Calculated properties

| Crystal | Space group | System | Theory | Bader charge on a single Zr atom at 5.2 Å from the defect centre [e] | Bader charge on a single Zr atom at 5.3 Å from the defect centre [e] |
|---|---|---|---|---|---|
| monoclinic ZrO2 | P21/c | chlorine dopant on an oxygen site (Cl(O)), -1 charge state, on the oxygen site with 3 zirconium neighbors between 2.05 and 2.16 Å | DFT (r2SCAN) | 2.57 | 2.51 |